crystal	symmetry	case	theory	remark	substitution energy [eV]
tetragonal V$_2$Mn$_3$Al	P4/mmm, #123	point defect Re$_{\mathrm{Mn}}$ (next to 6 Mn and 8 V), 1/12 substitution	SevenNet-l3i5 (machine-learned potential)	-	0.1
CsCl-type RuAl	-	point defect Re$_{\mathrm{Al}}$, 1/16 substitution	AM05	doubtful: it includes the strain energy of another functional's geometry	0.9